First-principles data

SnSe2O6 (Pa-3) | DFT (r2SCAN) | V/N 15.5 Å3/atom
Rb3ScCl6 (Fm-3m) | DFT-PBEsol (remark: doubtful) | directionally averaged hole effective mass (harmonic mean) 2.545 m_e
SnGe2SiO8 (Imm2) | PBE+D3(BJ) (remark: doubtful: it includes the strain energy of another functional's geometry) | E_form -1.91 eV per atom
CsSnBrCl2 (P4/mmm) | PET-MAD-S 1.6 (machine-learned potential) | lowest optical phonon frequency at Γ (imaginary shown as negative) -42.59 cm^-1